| compound | system | theory | remark | molecular adsorption energy (negative if bound) [eV] |
|---|---|---|---|---|
| a-SiO2 with a surface OH coverage of 4.1 per nm² | (benzene)(1,3-cyclohexadiene)ruthenium adsorbed, surface cell area 1.45 nm² | r2SCAN+rVV10 | not checked against measurements; one patch of a glass that a learned potential made; the slab has a lower form | -1.08 |
| bare W(110) | HfI4 adsorbed on a full inhibitor layer of butanethiol (bound by BuSH → C4H9* + S* + ½ H2; 2.7 per nm²), 1.48 nm² cell | rev-vdW-DF2//r2SCAN+rVV10 | not checked against measurements | -0.63 |